Compound & Symmetry & lab value & Method & Remark & ΔE$_{f}$ [eV/atom] \\
\hline
VBiC$_{2}$ & P3m1, no. 156 & - & rev-vdW-DF2 & doubtful: it includes the strain energy of another functional's geometry & 0.79 \\
NbWMoVO$_{8}$ & Pmmm, no. 47 & - & PW91 & doubtful: it includes the strain energy of another functional's geometry & -2.18 \\
IrTiSi$_{2}$ & Pmc2$_{1}$, no. 26 & - & DFT-PBEsol & - & -0.58 \\
TiSi & Cmmm, no. 65 & TiSi (Pnma): formation enthalpy = -159 kJ/mol & DFT-PBEsol & - & -0.62 \\